{"formula": "triclinic Bi₅Sb₃O₁₆", "sg": "No. 2", "xc": "HSE", "theoretical VBM–CBM gap [eV]": 3.25}
{"formula": "Y2RhAs2", "sg": "P63/mmc", "xc": "r²SCAN", "theoretical VBM–CBM gap [eV]": 0.00}